Calculated properties

| formula | case | method | remark | effective Hubbard correlation energy U of the defect [eV] |
|---|---|---|---|---|
| O_i in amorphous InGaZnO<sub>4</sub> | at a site where it rests at charge 0 as a peroxide ion, with O bonded to Ga at 2.05 Å, and O bonded to In at 2.15 Å, In at 2.21 Å, In at 2.65 Å | r2SCAN | a learned potential made the glass; not checked against measurements, and a related check on crystals missed; a single hole may be bound too weakly; one site in one model | -0.09 |